First-principles data

2Ga+1Al-backed N dangling-bond trap near Si3N4 on polar-face Al0.25Ga0.75N, 1.0 Å into the Al0.25Ga0.75N from interface 2, the N face, (000-1), of Al0.25Ga0.75N against Si3N4, total charge 0, reaction: N-H + H′2 → N-H′ + HH′
functional: r²SCAN+rVV10
remark: one path at one site in one model; an end point may not be fully relaxed; more than one step, with one saddle converged; not checked against measurements
transition-state energy ETS referenced to the isolated neutral passivated dangling bond and H2(g): 2.30 eV

the reaction cyclo[C(C(CH)(CH2))CCHC(CH2)CHCH]* + O* → cyclo[C(C(C)(CH2))CCHC(CH2)CHCH]* + OH* on Ru(10-15)
functional: rev-vdW-DF2
remark: this method missed its lab check
activation energy Ea (reference: reactants adsorbed separately): 1.56 eV

the aqueous cleavage of the Si-N bond of Si(OH)3-N(CH3)2 (a cluster model of SiCN) by H3PO4, 3 further explicit waters, etchant at 1 mol/L, associative path
functional: B3LYP-D4/C-PCM
remark: this method missed its lab check; ωB97M-V's Si-N barriers are far below those from measured etch rates
ΔG at 25 °C from the lower to the upper of the two points defining the ωB97M-V barrier: 19.0 kJ/mol

third intermediate in the aqueous cleavage of the Si-O bond of Si(OH)2-O in the ring Si(OH)2O(Si(OH)2O)3 (a cluster model of SiO2) by HF2⁻, 3 further explicit waters, etchant at 1 mol/L, associative path; at this point: adduct
functional: B3LYP-D4/C-PCM
Si(central)–O(leaving) bond length: 1.911 angstrom
silicon–fluorine distance in the new bond: 1.720 angstrom
angle between the newly formed bond and the leaving-group bond: 177 deg

gas-phase dissociative ionization e⁻ + Si(O)HMe → Si(O)H + CH3⁺ + 2 e⁻
functional: r²SCAN-D4//ωB97X-D3(BJ)
remark: not checked against measurements
thermodynamic threshold (T = 0 K): 13.46 eV

HfSi (space group Pnma), 0.2 at% Hf above stoichiometry
functional: RPBE + transition-state theory with r²SCAN vibrations
remark: the same calculation in r2SCAN missed its lab check on diffusion in compounds; a lower path may exist
Arrhenius activation energy of the c-axis mass-transport diffusion coefficient of complete formula units (not a tracer coefficient) at 300 °C: 3.19 eV
log10 Dc of whole formula units (Dc in cm²/s, net transport along c, not tracer) at 100 °C: -48.0
log10 Dc of whole formula units (Dc in cm²/s, net transport along c, not tracer) at 300 °C: -32.5
log10 Dc of whole formula units (Dc in cm²/s, net transport along c, not tracer) at 400 °C: -28.4

Si, Au on a lattice site (Au_Si), net charge -1 per defect, number density 1 x 10^20/cm^3, scattering by free charge carriers excluded
functional: r²SCAN + T-matrix and Boltzmann transport
remark: this method missed its lab check on dopants that give free carriers; rough, as its electronic state depends on the k-points; sensitive to a small gap between the defect's levels
⟨τph-def⁻¹⟩ at 1 THz: 3.2 ns⁻¹
⟨τph-def⁻¹⟩ at 1.5 THz: 77 ns⁻¹
⟨τph-def⁻¹⟩ at 2 THz: 700 ns⁻¹
⟨τph-def⁻¹⟩ at 3 THz: 210 ns⁻¹
⟨τph-def⁻¹⟩ at 4 THz: 160 ns⁻¹
⟨τph-def⁻¹⟩ at 6 THz: 130 ns⁻¹

Cu5Sn2S7 (space group C2), relaxed using the r2SCAN functional, b the shortest axis and a the longest
functional: LAK
⟨vF⟩: 2.87 ×10⁵ m/s

Y-doped polar orthorhombic HfO2 (Pca2₁) with Y on 6.25% of cation sites and charge-compensating vacancies on 1.56% of O sites, (001) film, equibiaxial strain +3%, one SQS realization, cell contents Hf30Y2O63
functional: PBEsol
remark: not checked against measurements
mean static dielectric constant at fixed strain: 27.0
static dielectric constant normal to the film at fixed strain: 27.8
average high-frequency dielectric constant ε∞: 5.04
ε11^S (static, a = long axis): 21.7
static dielectric constant along b at fixed strain: 31.6
static dielectric tensor component ε33 at fixed strain, with 3 along the polar axis c: 27.8

(110) slab in vacuum with 16 cation layers cleaved from bulk rock-salt ZnO (space group Fm-3m), zero adsorbate coverage
functional: r²SCAN+rVV10
remark: not checked against measurements
average nearest-neighbour bond length in cation plane 7 counted inwards from the surface (mean of upper and lower faces): 2.130 angstrom
average nearest-neighbour bond length in cation plane 8 counted inwards from the surface (mean of upper and lower faces): 2.130 angstrom

fluorosilicate glass (SiOF) with 7% F (modelled as Si36F8O68), reaction Si-O + H2O → Si-OH + H-O of one molecule with one Si-O bond, at one 1.63 Å bond picked for a low transition state and for a low product, with the attacked Si bonded to 4 O, and the leaving O to 2 Si at an angle of 123° to the bond
functional: transition-state theory on r²SCAN+rVV10
remark: not checked against measurements; the glass is a bond-switching model; may be several orders of magnitude too high; no tunnelling or back reaction
base-10 logarithm of the unimolecular rate constant in s⁻¹ for reaction of the pre-reactive complex at 25 °C: -1.5
log10 of the number of reactions per bond per second at 25 °C when equilibrated with the gas at 1 bar: -3.0

bare tungsten(110), reaction Hf(NEtMe)4 → Hf(NEtMe)3* + NEtMe* (Hf(NEtMe)4 = tetrakis(ethylmethylamido)hafnium) at a full inhibitor layer of butanal (bound by butanal → C4H7O* + ½ H2; 4.0 per nm²), less one molecule per cell,, A = 1.48 nm² per cell
functional: optB88-vdW//r²SCAN+rVV10
remark: not checked against measurements; from a constrained structure, not a true saddle
ETS − E(separated reactants): 2.49 eV
ΔE‡ (from the adsorbed state): 3.84 eV
increase in TS energy caused by the inhibitor, relative to the uninhibited surface, each at its best site: 5.17 eV

isolated neutral Fe–Rh atom pair, lowest-energy electronic solution found, head-on encounter, energy as ECM
functional: scalar-relativistic ωB97M-V
remark: not checked against measurements
closest-approach distance at 1000 eV: 0.601 angstrom
closest-approach distance at 3000 eV: 0.4239 angstrom

amorphous TiO2 with 4.1 OH per 100 Å² of surface, tricarbonyl(1,3-cyclohexadiene)ruthenium adsorbed, A = 1.46 nm² per cell
functional: r²SCAN+rVV10
remark: not checked against measurements; one patch of a glass that a learned potential made
E_ads of the molecule (negative = bound): -0.93 eV

gas-phase dissociative ionization e⁻ + RuMeF2 → RuMeF⁺ + F + 2 e⁻
functional: B2GP-PLYP-D3(BJ)//ωB97X-D3(BJ)
remark: not checked against measurements
thermodynamic threshold (T = 0 K): 13.17 eV

otherwise H-passivated 4H-SiC(0001) surface with bilayer-high steps, reaction C2H4(g) → C2H4* (addition to dangling bonds; one C atom bonds to each site) at two neighbouring atoms of a step's edge (bare C and bare C), A = 2.62 nm² per surface cell
functional: r²SCAN+rVV10
remark: a structure isn't fully relaxed; its electronic state is in doubt
ΔZPE‡ (transition state minus adsorbed state): 0.00 eV
ΔZPE of the transition state relative to the separated reactants: 0.04 eV